Computed values

free-standing rutile (P42/mnm) TiO$_2$(110) slab with 6 cation layers, 2×1 cell, bare, 1 Y_Ti + 1 H_i per 38 Å² cell, dopants in the second cation layer; r2SCAN+rVV10 (remark: not checked against measurements); mean change on doping in the bond vectors of cation layer 1 (counted from the face near the dopants) 0.11 Å; mean change on doping in the bond vectors of cation layer 2 (counted from the face near the dopants) 0.28 Å; mean change on doping in the bond vectors of cation layer 3 (counted from the face near the dopants) 0.06 Å; mean change on doping in the bond vectors of cation layer 4 (counted from the face near the dopants) 0.03 Å; mean change on doping in the bond vectors of cation layer 5 (counted from the face near the dopants) 0.01 Å; mean change on doping in the bond vectors of cation layer 6 (counted from the face near the dopants) 0.01 Å
free-standing rutile (P42/mnm) TiO$_2$(110) slab with 6 cation layers, bare 2×1 supercell of 38 Å² with 1 Hf substituting for Ti, dopants in cation layer 2 from the surface; r2SCAN+rVV10 (remark: not checked against measurements); mean change on doping in the bond vectors of cation layer 1 (counted from the face near the dopants) 0.03 Å; mean change on doping in the bond vectors of cation layer 2 (counted from the face near the dopants) 0.07 Å; mean change on doping in the bond vectors of cation layer 3 (counted from the face near the dopants) 0.02 Å; mean change on doping in the bond vectors of cation layer 4 (counted from the face near the dopants) 0.01 Å; mean change on doping in the bond vectors of cation layer 5 (counted from the face near the dopants) 0.00 Å; mean change on doping in the bond vectors of cation layer 6 (counted from the face near the dopants) 0.00 Å
unsupported (101) nanosheet comprising 6 cationic layers of t-ZrO$_2$ (P42/nmc), indices based on a 3.6 × 3.6 × 5.2 Å cell, 2 H$_2$O uptake on each face, 1 Sr on the Zr sublattice with 1 O vacancy per 45 Å² cell, dopants in the innermost layers; r2SCAN+rVV10 (remark: not checked against measurements); mean change on doping in the bond vectors of cation layer 1 (counted from the surface, mean of both faces) 0.19 Å; mean change on doping in the bond vectors of cation layer 2 (counted from the surface, mean of both faces) 0.24 Å; mean change on doping in the bond vectors of cation layer 3 (counted from the surface, mean of both faces) 0.32 Å
free-standing (010) slab of polar orthorhombic (Pca21) HfO$_2$ with 6 cation layers, polar axis c, 2×1 cell, bare, doped with 2 La for Hf and 1 O vacancy per 53 Å² cell, dopants in the second cation layer at the face with the higher vacuum level before doping; r2SCAN+rVV10 (remark: not checked against measurements); mean change on doping in the bond vectors of cation layer 1 (counted from the face with the higher vacuum level before doping) 1.03 Å; mean change on doping in the bond vectors of cation layer 2 (counted from the face with the higher vacuum level before doping) 0.86 Å; mean change on doping in the bond vectors of cation layer 3 (counted from the face with the higher vacuum level before doping) 0.33 Å; mean change on doping in the bond vectors of cation layer 4 (counted from the face with the higher vacuum level before doping) 0.10 Å; mean change on doping in the bond vectors of cation layer 5 (counted from the face with the higher vacuum level before doping) 0.06 Å; mean change on doping in the bond vectors of cation layer 6 (counted from the face with the higher vacuum level before doping) 0.03 Å
free-standing rutile (P42/mnm) TiO$_2$(110) slab with 6 cation layers, 2×1 cell, bare, 2 Gd_Ti + 1 V_O per 38 Å² cell, dopants in the second cation layer; r2SCAN+rVV10 (remark: not checked against measurements); mean change on doping in the bond vectors of cation layer 1 (counted from the face near the dopants) 0.18 Å; mean change on doping in the bond vectors of cation layer 2 (counted from the face near the dopants) 1.08 Å; mean change on doping in the bond vectors of cation layer 3 (counted from the face near the dopants) 0.24 Å; mean change on doping in the bond vectors of cation layer 4 (counted from the face near the dopants) 0.08 Å; mean change on doping in the bond vectors of cation layer 5 (counted from the face near the dopants) 0.02 Å; mean change on doping in the bond vectors of cation layer 6 (counted from the face near the dopants) 0.01 Å
unsupported (101) nanosheet comprising 6 cationic layers of t-HfO$_2$ (P42/nmc), indexed on a 3.6 × 3.6 × 5.2 Å cell, with 2 H2O taken up on each face, doped with 1 Al for Hf and 1 interstitial H per 45 Å² cell, dopants in the middle layers; r2SCAN+rVV10 (remark: not checked against measurements; the doped film is only metastable; sensitive to the arrangement of H); mean change on doping in the bond vectors of cation layer 1 (counted from the face with the higher vacuum level before doping) 0.09 Å; mean change on doping in the bond vectors of cation layer 2 (counted from the face with the higher vacuum level before doping) 0.22 Å; mean change on doping in the bond vectors of cation layer 3 (counted from the face with the higher vacuum level before doping) 0.44 Å; mean change on doping in the bond vectors of cation layer 4 (counted from the face with the higher vacuum level before doping) 0.27 Å; mean change on doping in the bond vectors of cation layer 5 (counted from the face with the higher vacuum level before doping) 0.14 Å; mean change on doping in the bond vectors of cation layer 6 (counted from the face with the higher vacuum level before doping) 0.07 Å
free-standing (-111) slab of monoclinic (P21/c) Hf$_{0.5}$Zr$_{0.5}$O$_2$ with 6 cation layers, alternating Hf/Zr cation planes, unpassivated, 2 Y_Hf + 1 V_O per 44 Å² surface cell, dopants in the subsurface (second) cation layer; r2SCAN+rVV10 (remark: not checked against measurements; includes a move of the O vacancy to the surface); mean change on doping in the bond vectors of cation layer 1 (counted from the face near the dopants) 0.81 Å; mean change on doping in the bond vectors of cation layer 2 (counted from the face near the dopants) 0.42 Å; mean change on doping in the bond vectors of cation layer 3 (counted from the face near the dopants) 0.18 Å; mean change on doping in the bond vectors of cation layer 4 (counted from the face near the dopants) 0.09 Å; mean change on doping in the bond vectors of cation layer 5 (counted from the face near the dopants) 0.05 Å; mean change on doping in the bond vectors of cation layer 6 (counted from the face near the dopants) 0.03 Å
a free-standing (110) film of 6 cation layers cut from rutile (P42/mnm) TiO2, 2×1 cell, bare, doped with 2 Al for Ti and 1 O vacancy per 38 Å² cell, dopants in the second cation layer; r2SCAN+rVV10 (remark: not checked against measurements); mean change on doping in the bond vectors of cation layer 1 (counted from the face near the dopants) 0.09 Å; mean change on doping in the bond vectors of cation layer 2 (counted from the face near the dopants) 0.54 Å; mean change on doping in the bond vectors of cation layer 3 (counted from the face near the dopants) 0.08 Å; mean change on doping in the bond vectors of cation layer 4 (counted from the face near the dopants) 0.03 Å; mean change on doping in the bond vectors of cation layer 5 (counted from the face near the dopants) 0.01 Å; mean change on doping in the bond vectors of cation layer 6 (counted from the face near the dopants) 0.00 Å
free-standing (100) slab of polar orthorhombic (Pca21) Hf$_{0.5}$Zr$_{0.5}$O$_2$ with 6 cation layers, polar axis c, Hf and Zr in alternate planes, 1×2 cell, bare, doped with 1 La for Hf and 1 interstitial H per 51 Å² cell, dopants in the outermost cation layer at the face with the lower vacuum level before doping; r2SCAN+rVV10 (remark: not checked against measurements; the doped film is only metastable); mean change on doping in the bond vectors of cation layer 1 (counted from the face with the higher vacuum level before doping) 0.00 Å; mean change on doping in the bond vectors of cation layer 2 (counted from the face with the higher vacuum level before doping) 0.01 Å; mean change on doping in the bond vectors of cation layer 3 (counted from the face with the higher vacuum level before doping) 0.01 Å; mean change on doping in the bond vectors of cation layer 4 (counted from the face with the higher vacuum level before doping) 0.03 Å; mean change on doping in the bond vectors of cation layer 5 (counted from the face with the higher vacuum level before doping) 0.11 Å; mean change on doping in the bond vectors of cation layer 6 (counted from the face with the higher vacuum level before doping) 0.35 Å
free-standing (001) slab of polar orthorhombic (Pca21) ZrO$_2$ with 6 cation layers, c as the polar axis, per 1×2 cell of area 53 Å²: 1 Ca replacing Zr in the innermost layers, 1 O missing, negative surface decorated with 2 H⁺ and positive surface with as many OH⁻; r2SCAN+rVV10 (remark: not checked against measurements); mean change on doping in the bond vectors of cation layer 1 (counted from the polarization's positive face) 0.02 Å; mean change on doping in the bond vectors of cation layer 2 (counted from the polarization's positive face) 0.04 Å; mean change on doping in the bond vectors of cation layer 3 (counted from the polarization's positive face) 0.17 Å; mean change on doping in the bond vectors of cation layer 4 (counted from the polarization's positive face) 0.34 Å; mean change on doping in the bond vectors of cation layer 5 (counted from the polarization's positive face) 0.49 Å; mean change on doping in the bond vectors of cation layer 6 (counted from the polarization's positive face) 0.47 Å
free-standing rutile (P42/mnm) GeO$_2$(110) slab with 6 cation layers, 2×1 cell, bare, 2 Y_Ge + 1 V_O per 36 Å² cell, dopants in the second cation layer; r2SCAN+rVV10 (remark: not checked against measurements); mean change on doping in the bond vectors of cation layer 1 (counted from the face near the dopants) 0.22 Å; mean change on doping in the bond vectors of cation layer 2 (counted from the face near the dopants) 1.01 Å; mean change on doping in the bond vectors of cation layer 3 (counted from the face near the dopants) 0.10 Å; mean change on doping in the bond vectors of cation layer 4 (counted from the face near the dopants) 0.02 Å; mean change on doping in the bond vectors of cation layer 5 (counted from the face near the dopants) 0.01 Å; mean change on doping in the bond vectors of cation layer 6 (counted from the face near the dopants) 0.01 Å
a free-standing (010) film of 6 cation layers cut from polar orthorhombic (Pca21) Hf0.5Zr0.5O2, polar axis c, Hf and Zr in alternate planes, 2×1 cell, bare, doped with 1 Ge for Hf per 53 Å² cell, dopants in the outermost cation layer; r2SCAN+rVV10 (remark: not checked against measurements); mean change on doping in the bond vectors of cation layer 1 (counted from the face near the dopants) 0.16 Å; mean change on doping in the bond vectors of cation layer 2 (counted from the face near the dopants) 0.13 Å; mean change on doping in the bond vectors of cation layer 3 (counted from the face near the dopants) 0.03 Å; mean change on doping in the bond vectors of cation layer 4 (counted from the face near the dopants) 0.01 Å; mean change on doping in the bond vectors of cation layer 5 (counted from the face near the dopants) 0.00 Å; mean change on doping in the bond vectors of cation layer 6 (counted from the face near the dopants) 0.00 Å
free-standing (111) slab of polar orthorhombic (Pca21) ZrO$_2$ with 6 cation layers, P$_s$ ∥ c, OH⁻-covered positive face and H⁺-covered negative face (1 each), 2 Gd on Zr and 1 V_O per 46 Å² cell, dopants in the surface cation layer under the H⁺; r2SCAN+rVV10 (remark: not checked against measurements; includes a lasting rearrangement of the host); mean change on doping in the bond vectors of cation layer 1 (counted from the polarization's positive face) 0.00 Å; mean change on doping in the bond vectors of cation layer 2 (counted from the polarization's positive face) 0.00 Å; mean change on doping in the bond vectors of cation layer 3 (counted from the polarization's positive face) 0.01 Å; mean change on doping in the bond vectors of cation layer 4 (counted from the polarization's positive face) 0.02 Å; mean change on doping in the bond vectors of cation layer 5 (counted from the polarization's positive face) 0.11 Å; mean change on doping in the bond vectors of cation layer 6 (counted from the polarization's positive face) 0.64 Å
free-standing (001) slab of monoclinic (P21/c) Hf$_{0.5}$Zr$_{0.5}$O$_2$ with 6 cation layers, alternate Hf and Zr planes, 2×1 cell, no passivation, 1 Ba for Hf and 1 V_O per 53 Å² of cell area, dopants in the innermost layers; r2SCAN+rVV10 (remark: not checked against measurements); mean change on doping in the bond vectors of cation layer 1 (counted from the face with the higher vacuum level before doping) 0.29 Å; mean change on doping in the bond vectors of cation layer 2 (counted from the face with the higher vacuum level before doping) 0.54 Å; mean change on doping in the bond vectors of cation layer 3 (counted from the face with the higher vacuum level before doping) 0.78 Å; mean change on doping in the bond vectors of cation layer 4 (counted from the face with the higher vacuum level before doping) 0.27 Å; mean change on doping in the bond vectors of cation layer 5 (counted from the face with the higher vacuum level before doping) 0.09 Å; mean change on doping in the bond vectors of cation layer 6 (counted from the face with the higher vacuum level before doping) 0.06 Å
unsupported (101) nanosheet comprising 6 cationic layers of t-HfO$_2$ (P42/nmc), indexed on a 3.6 × 3.6 × 5.2 Å cell, bare, doped with 2 N for O and 1 O vacancy per 45 Å² cell, dopants in the second cation layer; r2SCAN+rVV10 (remark: not checked against measurements; the doped film is only metastable); mean change on doping in the bond vectors of cation layer 1 (counted from the face near the dopants) 0.49 Å; mean change on doping in the bond vectors of cation layer 2 (counted from the face near the dopants) 0.25 Å; mean change on doping in the bond vectors of cation layer 3 (counted from the face near the dopants) 0.08 Å; mean change on doping in the bond vectors of cation layer 4 (counted from the face near the dopants) 0.02 Å; mean change on doping in the bond vectors of cation layer 5 (counted from the face near the dopants) 0.01 Å; mean change on doping in the bond vectors of cation layer 6 (counted from the face near the dopants) 0.00 Å
a free-standing (001) film of 6 cation layers cut from monoclinic (P21/c) ZrO2, 2×1 cell, bare, doped with 2 Sc for Zr and 1 O vacancy per 54 Å² cell, dopants in the middle layers; r2SCAN+rVV10 (remark: not checked against measurements; the doped film is only metastable); mean change on doping in the bond vectors of cation layer 1 (counted from the surface, mean of both faces) 0.24 Å; mean change on doping in the bond vectors of cation layer 2 (counted from the surface, mean of both faces) 0.35 Å; mean change on doping in the bond vectors of cation layer 3 (counted from the surface, mean of both faces) 0.23 Å